Simulation summary

* UReB4 (uranium rhenium boride) [#65], (0 1 0) face, 9.3 Å film: N12 density of states within about 0.2 eV of the Fermi energy 0.786 states/eV per atom
* Hf2CuGa [Fm-3m]: HSE06 hybrid DFT density of states within about 0.2 eV of the Fermi energy 0.243 states/eV per atom, mean carrier speed at the Fermi energy 4.125 10⁵ m/s